Calculated properties

Task: estimate the rev-vdW-DF2 result for the reaction CH2CH* → CH2* + CH* on Si-terminated PtSi(011) (axes b < a < c) (remark: this method missed its lab check).
Answer: E_TS − E_IS, with the adsorbed reactant as initial state 2.11 eV

Task: estimate the RPBE//rev-vdW-DF2 result for Br loss from Ta(NH)Br5* to give Ta(NH)Br4* and Br* on the N-terminated (10-11) facet of epsilon-TaN.
Answer: E_TS − E_IS, with the adsorbed reactant as initial state 0.00 eV

Task: estimate the rev-vdW-DF2 result for SiH2OC(CF3)(CHC(CF3)(O))* → hfac* + SiH2* on Ir(111) (hfac: hexafluoroacetylacetonate) (remark: this method missed its lab check; a pose with a barely broken bond is lower; further bonds break past the saddle).
Answer: E_TS − E_IS, with the adsorbed reactant as initial state 0.63 eV

Q: What does r2SCAN+rVV10//rev-vdW-DF2 give for the reaction Ni(CH2CHCH)(Cp)* → Ni(Cp)* + CH2CHCH* on Ni(111) (remark: the same calculation in rev-vdW-DF2 missed its lab check)?
A: The E_TS − E_IS, with the adsorbed reactant as initial state is 0.18 eV.

Task: estimate the optB88-vdW//rev-vdW-DF2 result for CHCHCHCC* dissociation to CCHCHCC* + H* at the (10-11) surface of ruthenium (remark: the same calculation in rev-vdW-DF2 missed its lab check).
Answer: E_TS − E_IS, with the adsorbed reactant as initial state 0.54 eV

Task: estimate the optB88-vdW//rev-vdW-DF2 result for cyclo[CH2CH2CH2CH2CH2CH2CH2CH]* → cyclo[CH2CH2CH2CH2CH2CH2CHCH]* + H* on Rh(111) (remark: the same calculation in rev-vdW-DF2 missed its lab check).
Answer: E_TS − E_IS, with the adsorbed reactant as initial state 0.39 eV

Task: estimate the r2SCAN+rVV10//rev-vdW-DF2 result for SiF2CH3* ⟶ SiFCH3* + F* at the Ni-terminated (100) facet of δ-phase Ni2Si (lattice constants b < a < c) (remark: the same calculation in rev-vdW-DF2 missed its lab check).
Answer: E_TS − E_IS, with the adsorbed reactant as initial state 1.04 eV

Q: What does rev-vdW-DF2 give for AlH3* -> AlH2* + H* on γ-TiAl(110) with Al termination (remark: this method missed its lab check)?
A: The E_TS − E_IS, with the adsorbed reactant as initial state is 0.01 eV and the E_TS − E(gas-phase reactant) is -2.01 eV.

Q: What does rev-vdW-DF2 give for the decomposition CH3CHC* → CH2CHC* + H* over Si-terminated IrSi(011), indexed with b < a < c (remark: this method missed its lab check)?
A: The E_TS − E_IS, with the adsorbed reactant as initial state is 1.00 eV.

Q: What does optB88-vdW//rev-vdW-DF2 give for the reaction Mo(HN(CH3)2)(N(CH3)2)(NH)* → Mo(N(CH3)2)(NH)* + HN(CH3)2* on Mo/N-terminated β-Mo2N(001) (remark: the same calculation in rev-vdW-DF2 missed its lab check; the barrier may be too low, as DFT didn't follow the whole path)?
A: The E_TS − E_IS, with the adsorbed reactant as initial state is 0.84 eV.

Q: What does rev-vdW-DF2 give for CH3NH(a) → CH2NH(a) + H(a) on NiSi(111)-Ni/Si (remark: this method missed its lab check; the barrier may be too low, as DFT didn't follow the whole path)?
A: The E_TS − E_IS, with the adsorbed reactant as initial state is 0.95 eV.

Q: What does r2SCAN+rVV10//rev-vdW-DF2 give for CH2NH2* dissociation to CH2NH* + H* at the (111) surface of molybdenum (remark: the same calculation in rev-vdW-DF2 missed its lab check)?
A: The E_TS − E_IS, with the adsorbed reactant as initial state is 0.94 eV.

Q: What does r2SCAN+rVV10//rev-vdW-DF2 give for CH3N(CH2)CH3* dissociation to N(CH3)2* + CH2* on Al3Ta(110)-Al (remark: the same calculation in rev-vdW-DF2 missed its lab check)?
A: The E_TS − E_IS, with the adsorbed reactant as initial state is 1.72 eV.

Task: estimate the optB88-vdW//rev-vdW-DF2 result for BHF2* dissociation to BHF* + F* at the (110) surface of tungsten (remark: the same calculation in rev-vdW-DF2 missed its lab check).
Answer: E_TS − E_IS, with the adsorbed reactant as initial state 0.28 eV and E_TS − E(gas-phase reactant) -0.87 eV

Q: What does RPBE//rev-vdW-DF2 give for the reaction Al(C2H5)I2* → Al(C2H5)I* + I* on Al-terminated Al3Ti(110) (remark: the top lies below the separated reactants or products)?
A: The E_TS − E_IS, with the adsorbed reactant as initial state is -0.01 eV and the E_TS − E(gas-phase reactant) is -0.98 eV.

Task: estimate the RPBE//rev-vdW-DF2 result for the reaction Ti(N(CH3)2)CpN* → TiCpN* + N(CH3)2* on N/Ti-terminated TiN(100).
Answer: E_TS − E_IS, with the adsorbed reactant as initial state 1.59 eV

Q: What does rev-vdW-DF2 give for the reaction CH2C(O)CHCC* → CCCHCO* + CH2* on Si-terminated CoSi2(111) (remark: this method missed its lab check)?
A: The E_TS − E_IS, with the adsorbed reactant as initial state is 1.28 eV.

Q: What does r2SCAN+rVV10//rev-vdW-DF2 give for the reaction CO* → C* + O* on Ru/Si-terminated CsCl-type RuSi(110) (remark: the same calculation in rev-vdW-DF2 missed its lab check; a much lower path may exist)?
A: The E_TS − E_IS, with the adsorbed reactant as initial state is 2.87 eV and the E_TS − E(gas-phase reactant) is 0.99 eV.

Q: What does optB88-vdW//rev-vdW-DF2 give for dissociation of adsorbed NbI2 into NbI* and I* on Si-terminated NbSi2(10-12) (remark: the same calculation in rev-vdW-DF2 missed its lab check; the surface itself rearranges)?
A: The E_TS − E_IS, with the adsorbed reactant as initial state is 0.37 eV.

Task: estimate the RPBE//rev-vdW-DF2 result for the reaction CH2C* → CH2* + C* on Si-terminated HfSi(210) (axes b < c < a).
Answer: E_TS − E_IS, with the adsorbed reactant as initial state 2.18 eV

Q: What does optB88-vdW//rev-vdW-DF2 give for the reaction Al(N(CH3)2)3* → Al(N(CH3)2)2* + N(CH3)2* on Al-terminated RuAl(100) (remark: the same calculation in rev-vdW-DF2 missed its lab check)?
A: The E_TS − E_IS, with the adsorbed reactant as initial state is 0.78 eV and the E_TS − E(gas-phase reactant) is -2.27 eV.

Task: estimate the RPBE//rev-vdW-DF2 result for dissociation of adsorbed COH into adsorbed OH and adsorbed C on the Si-terminated (112) surface of tetragonal MoSi2.
Answer: E_TS − E_IS, with the adsorbed reactant as initial state 1.20 eV

Task: estimate the optB88-vdW//rev-vdW-DF2 result for the reaction cyclo[CH(SiCl3)CHCHCHCH]* → (Cp)* + SiCl3* on Si-terminated MnP-type RhSi(011) (axes b < a < c) (remark: the same calculation in rev-vdW-DF2 missed its lab check).
Answer: E_TS − E_IS, with the adsorbed reactant as initial state 1.54 eV and E_TS − E(gas-phase reactant) -0.22 eV

Task: estimate the RPBE//rev-vdW-DF2 result for the reaction cyclo[CH(SiCl3)CHCHCHCH]* → cyclo[CH(SiCl2)CHCHCHCH]* + Cl* on Si-terminated TaSi2(10-12).
Answer: E_TS − E_IS, with the adsorbed reactant as initial state 1.72 eV and E_TS − E(gas-phase reactant) 1.79 eV